{"formula": "one added water molecule, intact or split into two hydroxyls, in amorphous Ga-Zn oxide (Ga:Zn = 2:1)", "case": "at a site beside a void where it rests at charge 0 as a whole molecule, with O bonded to Zn at 2.05 Å", "xc": "r2SCAN meta-GGA", "remark": "a learned potential made the glass; not checked against measurements, and a related check on crystals missed; one site in one model", "energy difference ΔE (two hydroxyls minus intact molecule) [eV]": 0.21}
{"formula": "one extra H2O molecule (intact or dissociated into two OH groups) in amorphous In-Ga-Zn-O (In:Ga:Zn = 1:4:1)", "case": "mean over sites beside voids", "xc": "DD-PBE0", "remark": "a learned potential made the glass; not checked against measurements, and a related check on crystals missed", "energy difference ΔE (two hydroxyls minus intact molecule) [eV]": -0.31}
{"formula": "one added water molecule, intact or split into two hydroxyls, in amorphous Ga-Zn oxide (Ga:Zn = 1:2)", "case": "at a site beside a void where it rests at charge 0 as two hydroxyls, with O bonded to Zn at 1.98 Å, Zn at 2.00 Å, Zn at 2.11 Å, and O bonded to Zn at 1.89 Å, Zn at 1.94 Å, Zn at 2.22 Å", "xc": "HSE06 hybrid DFT", "remark": "a learned potential made the glass; not checked against measurements, and a related check on crystals missed; one site in one model", "energy difference ΔE (two hydroxyls minus intact molecule) [eV]": -0.72}
{"formula": "one extra H2O molecule (intact or dissociated into two OH groups) in amorphous In-Ga-Zn-O (In:Ga:Zn = 2:1:2)", "case": "at a site beside a void where it rests at charge 0 as two hydroxyls, with O bonded to Ga at 1.85 Å, Zn at 1.97 Å, and O bonded to Zn at 2.01 Å, In at 2.13 Å", "xc": "HSE06 hybrid DFT", "remark": "a learned potential made the glass; not checked against measurements, and a related check on crystals missed; one site in one model", "energy difference ΔE (two hydroxyls minus intact molecule) [eV]": -0.45}
{"formula": "H2O impurity (one molecule, intact or as two OH) in underdense amorphous InGaZnO4 (5.53 g/cm³)", "case": "mean over sites beside voids", "xc": "HSE06 (relaxed in HSE06)", "remark": "a learned potential made the glass; not checked against measurements, and a related check on crystals missed", "energy difference ΔE (two hydroxyls minus intact molecule) [eV]": -0.41}